DFT results

At the transition-state theory on RPBE//r²SCAN+rVV10 level, the etch step (*Si)2(*SiH)Si(OH) + H2O(g) + H2O(g) → (*Si)(*SiH)Si(OH)2 + *SiH + H2O(g) (H2O breaking the Si-Si back bond, with a second H2O as the proton's relay) on one-OH-one-H-per-dimer Si(100)-(2×1) with all OH on the same side of the row (1.18 nm² surface cell) (remark: r2SCAN+rVV10 missed its lab check on barriers; a higher saddle may lie on the way) shows a log10 of the kinetic constant in s⁻¹ for the adsorbed molecule passing over the barrier at 25 °C of -20.0, a log10 of the kinetic constant in s⁻¹ for the adsorbed molecule passing over the barrier at 250 °C of -6.4 and a log10 of the kinetic constant in s⁻¹ for the adsorbed molecule passing over the barrier at 600 °C of 0.8.